With DFT (r2SCAN), we obtain for the (001) facet of monoclinic Pd2Pt4Au3 (C2/m, no. 12) (slab: large) an adsorption energy of O by r2SCAN of 2.57 eV, an adsorption energy of OOH by r2SCAN of 4.12 eV and an adsorption energy of O less that of OOH by r2SCAN of -1.56 eV.
With DFT (r2SCAN), we obtain for tetragonal Zr3Au4Sn4 (I-42m, no. 121) a formation energy of -0.51 eV per atom.
With HSEsol, we obtain for tetragonal Ag2PbMgSe4 (I-4, no. 82) a volume of 27.3 Å³ per atom.
Calculations on orthorhombic CsPb2Nb3O10 (Pmc2_1, no. 26) with HSEsol yield a formation energy of -2.38 eV per atom.
With DFT (r2SCAN), we obtain for tetragonal Y16Si11Te (P-4, no. 81) a calculated band gap of 0.00 eV.
Calculations on tetragonal KNaMgGeO4 (I-4, no. 82) with hybrid DFT (HSE06) yield a volume of 14.2 Å³ per atom.
With DFT (r2SCAN), we obtain for triclinic Li2Mo3Se4 (P1, no. 1) a shear modulus of 26 GPa and a Young's modulus of 68 GPa.
With DFT (r2SCAN), we obtain for monoclinic Cs2Cu2TiGeO6 (P2_1/m, no. 11) a calculated band gap of 1.27 eV.
With DFT (r2SCAN), we obtain for γ-Na2MoO4 a density of 3.27 g/cm³, an energy above competing phases of 37 meV/atom and a cohesive energy of 4.94 eV/atom. In the lab, Na2MoO4 (cubic, H1_1 type, Fd-3m) shows a density of 3.6 g/cm³.
Calculations on the (001) facet of triclinic Zr6Ge2Si9P (P-1, no. 2) with RPBE (remark: on (001), next to P, Si and Zr) yield an energy of H2's fragments side by side in RPBE of -0.45 eV.
With DFT (PBEsol), we obtain for Sc6Mg6ReAu11Sn12 (Pm) a density of 8.75 g/cm³ and a states at Fermi level of 0.44 per eV per atom.
Calculations on rhombohedral BaMgPbAs2 (R-3m, no. 166) with rev-vdW-DF2 yield a formation energy of -0.80 eV per atom.
Calculations on the (10-10) facet of trigonal NiNb3F18 (P-3c1, no. 165) with r2SCAN+rVV10 (remark: the crystal distorts in a learned potential) yield a semilocal electron affinity of 8.51 eV and a semilocal ionisation energy of 9.64 eV.
Calculations on monoclinic Bi7InS12 (Pm, no. 6) with r2SCAN+rVV10 yield a volume of 24.7 Å³ per atom.
With r2SCAN+D4, we obtain for trigonal WBTe3 (P-3m1, no. 164) a volume of 24.0 Å³ per atom.
With hybrid DFT (HSE06), we obtain for Ca4Be3(SeO4)F12 (P-4m2) a calculated least direct gap of 7.44 eV.